Q: What does N12 give for tetragonal Rh2PtSn (P4/mmm, no. 123)?
A: The density of states N(E) averaged over approximately E_F ± 0.2 eV is 0.818 states/eV per atom and the avg. Fermi velocity v_F is 3.658 10⁵ m/s.